## Mo2CrN (space group P63/mmc)
r2SCAN results
density ρ: 8.348 g/cm³
mean nearest-neighbor separation: 2.310 angstrom
length of lattice vector a: 2.847 angstrom
unit-cell parameter c: 14.62 angstrom
average nearest-neighbor distance at the 3-coordinate Mo site: 2.144 angstrom

## CaO3Se (space group P21/c), (010) in-plane biaxial strain of +1.5%
r2SCAN results
d_max from O to its first coordination shell: 1.725 angstrom
ε⊥ (normal to the (010) plane): -0.647 %

## Co3CuNi4 (space group P2/m)
PBEsol results
formation enthalpy: 0.04 eV per atom

## Li14Mn2O9 (space group P-3), +2% biaxial strain in the (0001) plane
HSE06 results
total magnetic moment per atom: 0.40 μB/atom

## O6ScTaZr (space group P42nm), [001], [110] shear strain component = +2.25%
mBEEF results
theoretical band-gap energy: 3.77 eV

## AsGa3In3Sb5 (space group Pm)
r²SCAN+D3(BJ) results
remark: doubtful: the gap is so narrow that the bands may be inverted
directionally averaged hole effective mass (harmonic mean): 0.057 m0

## pyrite-type O2Pt, (111) in-plane biaxial strain of +2.4%
PBEsol results
V/N: 10.2 Å^3/atom

## GeIn2Te (space group I-42d)
r2SCAN results
length of lattice vector a: 6.395 angstrom
unit-cell parameter c: 12.82 angstrom
density ρ: 5.447 g/cm³
mean nearest-neighbor separation: 2.699 angstrom